DFT results

When tungsten disulfide (No. 190) is calculated with r2SCAN+D4, the barrier to sliding is 0.09 meV/Å² and the barrier to sliding, at the harder gap if there are two is 0.09 meV/Å². When Nb3WSe8 (No. 8) is calculated with r2SCAN+rVV10, the barrier to sliding is 1.74 meV/Å² and the barrier to sliding, at the harder gap if there are two is 1.74 meV/Å². We ran optB86b-vdW on AlSiS3 (No. 148) and found that its barrier to sliding is 1.14 meV/Å². We ran optB86b-vdW on BSCl (No. 150) and found that its barrier to sliding is 0.10 meV/Å² and its barrier to sliding, at the harder gap if there are two is 0.15 meV/Å². When nickel phosphorus trisulfide (No. 12) is calculated with r2SCAN+rVV10, the barrier to sliding is 1.40 meV/Å² and the barrier to sliding, at the harder gap if there are two is 1.40 meV/Å². We ran r2SCAN+rVV10 on Cr3Nb5Se20 (No. 6) and found that its barrier to sliding is 5.10 meV/Å² and its barrier to sliding, at the harder gap if there are two is 5.10 meV/Å². When Ge8AsTe (Cmc21) is calculated with r2SCAN+D4, the barrier to sliding is 1.05 meV/Å². We ran r2SCAN+U+rVV10 on NiV2F12 (No. 148) and found that its barrier to sliding is 1.47 meV/Å² and its barrier to sliding, at the harder gap if there are two is 1.47 meV/Å². When Hf3C2Bi2 (R-3m) is calculated with r2SCAN+D4, the barrier to sliding is 1.44 meV/Å² and the barrier to sliding, at the harder gap if there are two is 1.44 meV/Å². When Hf2CI2 (No. 165) is calculated with r2SCAN+rVV10, the barrier to sliding is 0.15 meV/Å² and the barrier to sliding, at the harder gap if there are two is 0.15 meV/Å². When molybdenum ditelluride (No. 11) is calculated with r2SCAN+D4, the barrier to sliding is 3.03 meV/Å² and the barrier to sliding, at the harder gap if there are two is 3.03 meV/Å². We ran r2SCAN+D4 on tantalum ditelluride (No. 15) and found that its barrier to sliding is 0.40 meV/Å² and its barrier to sliding, at the harder gap if there are two is 0.40 meV/Å².